MgCd₂Hg₂Te₅ (space group I-4m2, tetragonal) was studied in r²SCAN, where its formation energy equals -0.51 eV per atom. TiTaNbAl₅ (space group P4/mmm, tetragonal) was studied in PBEsol, where its formation energy equals -0.34 eV per atom.